DFT results

DFT (r2SCAN) run on zinc-blende GaP in F-43m, O on P's site next to interstitial H, charge +2 (remark: such values missed their lab check, which had only other elements; one k-point can split like atoms by about 0.3 eV) finished: initial-state Ga 2p binding-energy shift from the perfect crystal (mean over 2 atoms 2.2 Å from the defect's centre) = 1.06 eV, initial-state Ga 2p binding-energy shift from the perfect crystal (one atom 2.9 Å from the defect's centre) = 1.30 eV, initial-state P 2p binding-energy shift from the perfect crystal (mean over 2 atoms 3.2 Å from the defect's centre) = 0.50 eV, initial-state P 2p binding-energy shift from the perfect crystal (one atom 3.3 Å from the defect's centre) = 0.80 eV, initial-state Ga 2p binding-energy shift from the perfect crystal (one atom 3.7 Å from the defect's centre) = 1.31 eV, initial-state Ga 2p binding-energy shift from the perfect crystal (one atom 3.8 Å from the defect's centre, the lower in value of 2 sorts there) = 0.41 eV
DFT (r2SCAN) run on zinc-blende GaAs in F-43m, As on Ga's site next to Sn on Ga's site, charge +1 (remark: such values missed their lab check, which had only other elements; one k-point can split like atoms by about 0.3 eV) finished: initial-state Ga 2p binding-energy shift from the perfect crystal (one atom 3.5 Å from the defect's centre) = 0.33 eV, initial-state Ga 2p binding-energy shift from the perfect crystal (one atom 3.8 Å from the defect's centre) = 0.04 eV, initial-state Ga 2p binding-energy shift from the perfect crystal (mean over 2 atoms 4.5 Å from the defect's centre) = 0.17 eV, initial-state Ga 2p binding-energy shift from the perfect crystal (one atom 5.0 Å from the defect's centre) = 0.16 eV
DFT (r2SCAN) run on monoclinic gallia, Pt_Ga, charge -1, on the Ga site with 6 O at 1.94 to 2.07 Å (remark: such values missed their lab check, which had only other elements) finished: initial-state Ga 2p binding-energy shift from the perfect crystal (mean over 2 atoms 3.1 Å from the defect's centre, the lower in value of 2 sorts there) = -0.52 eV, initial-state Ga 2p binding-energy shift from the perfect crystal (one atom 3.1 Å from the defect's centre, the higher in value of 2 sorts there) = -0.17 eV, initial-state Ga 2p binding-energy shift from the perfect crystal (one atom 3.2 Å from the defect's centre) = -0.39 eV, initial-state Ga 2p binding-energy shift from the perfect crystal (mean over 2 atoms 3.3 Å from the defect's centre, the lower in value of 2 sorts there) = -0.24 eV, initial-state Ga 2p binding-energy shift from the perfect crystal (one atom 3.3 Å from the defect's centre, the higher in value of 2 sorts there) = -0.19 eV, initial-state Ga 2p binding-energy shift from the perfect crystal (one atom 3.4 Å from the defect's centre, the lower in value of 2 sorts there) = -0.56 eV